Calculated properties

We ran r2SCAN on orthorhombic Y2ZrO5 [Cmcm] (remark: without LO-TO splitting) and found that its top optical phonon is 693 cm⁻¹.
We ran PBEsol on trigonal MgLaAu2Zn2 [P-3m1] (remark: without LO-TO splitting) and found that its top optical phonon is 216 cm⁻¹.
When orthorhombic SiSSe [Ima2] (ε_biax = +2% in the (010) plane) is calculated with LDA (remark: doubtful: it relaxed to a cell whose proportions differ from the given one's by over 8%; without LO-TO splitting), the top optical phonon is 569 cm⁻¹.
When LaInO3 [P21/m] is calculated with r2SCAN (remark: without LO-TO splitting), the top optical phonon is 622 cm⁻¹.